Calculated properties

Sr4PdGa (C2/c)
functional: r2SCAN
Fermi-level density of states: 0.56 per eV per atom

Rh4Ge3Sb (Pm, no. 6)
functional: r2SCAN
average volume of rhodium atoms by Bader partitioning: 16.9 Å3
average volume of germanium atoms by Bader partitioning: 14.3 Å3
average volume of antimony atoms by Bader partitioning: 17.9 Å3

La6OsO12 (R-3)
functional: r2SCAN
oxygen 2p occupation number per atom: 4.8
centre of gravity of the occupied O 2p states with respect to the top of the valence band: -2.63 eV

BaNi2Al (Pmmn, no. 59)
functional: r2SCAN
absorptive part of the interband relative permittivity at 0.5 eV: 43
absorptive part of the interband relative permittivity at 0.75 eV: 24
absorptive part of the interband relative permittivity at 1 eV: 27
absorptive part of the interband relative permittivity at 1.25 eV: 27
absorptive part of the interband relative permittivity at 1.5 eV: 19
absorptive part of the interband relative permittivity at 2 eV: 15

SrAcVO4 (I4mm)
functional: r²SCAN+U
E_hull: 0.0 meV atom⁻¹
crystal density: 7.23 g/cm³
formation energy E_f calculated with spin–orbit coupling (SOC): -3.201 eV atom⁻¹

Mn5Ge2 (Ibam, no. 72)
functional: r2SCAN
cell volume per atom: 15 Å³ per atom

Ba3In8Sn3 (Immm, no. 71)
functional: r2SCAN
barium 5p occupation number per atom: 5.9
barium 5p band centre (filled states only, Fermi level at zero): -14.08 eV
indium 5s occupation number per atom: 1.2
indium 5s band centre (filled states only, Fermi level at zero): -5.50 eV
indium 5p occupation number per atom: 2.2
indium 5p band centre (filled states only, Fermi level at zero): -2.86 eV

Mg24Zr5 (I-43m, no. 217)
functional: r2SCAN
E_form: 0.0 eV atom⁻¹

Y2Ni4InSn3 (P-4m2, no. 115), 119Sn nuclear gamma resonance (NGR) spectrum
functional: r2SCAN
mean isomer shift δ with respect to CaSnO3 or SnO2: 1.61 mm/s

Ba2AuAl2 (C2/c)
functional: r2SCAN
N(E_F) with SOC: 0.58 per eV per atom

TlPbAsF6 (P3, no. 143)
functional: r²SCAN+rVV10
m_n* parallel to the (001) plane: 15 m_0
electron mass parallel to the c-axis: 0.30 m_0

BiNi2FeO6 (R3)
functional: r²SCAN+U
mean net atomic charge of Bi from Bader analysis: 2.54 e
mean net atomic charge of Ni from Bader analysis: 1.33 e
mean net atomic charge of Fe from Bader analysis: 1.94 e
mean net atomic charge of O from Bader analysis: -1.19 e